Simulation summary

A single Ru self-diffusion hop by the vacancy mechanism in Ru<sub>2</sub>Si (Pnma) (2.73 Å hop, Δr = (0.15, 0, -0.35) in fractional coordinates, Ru 4c site (NN Si, 2.45 Å) → Ru 4c site (NN Si, 2.44 Å)) was studied in GGA-PBEsol (remark: not checked against measurements), where its migration energy E<sub>m</sub> equals 2.17 eV and its migration energy of the reverse jump, E<sub>m</sub>,rev equals 1.96 eV. The jump of one host Al atom into a neighboring Al vacancy in Al8Mo3 (C2/m) (2.65 Å jump with fractional vector -0.04, -0.5, 0.18, from the 4i Al site whose nearest neighbor is Al at 2.65 Å to an equivalent one, cell with β = 101°) was studied in RPBE (remark: not checked against measurements), where its migration energy E<sub>m</sub> equals 0.51 eV. Within r²SCAN, a single Al self-diffusion hop by the vacancy mechanism in LuAl<sub>3</sub> (Pm-3m) (jump vector (0.5, 0, 0.5) in fractional coordinates, jump length 2.94 Å) (remark: not checked against measurements) is found to have a migration energy E<sub>m</sub> of 0.92 eV. A single Si self-diffusion hop by the vacancy mechanism in palladium monosilicide (Pnma) (jump vector (0.15, -0.5, -0.5) in fractional coordinates, jump length 3.61 Å) was studied in GGA-PBEsol (remark: not checked against measurements), where its migration energy E<sub>m</sub> equals 1.24 eV.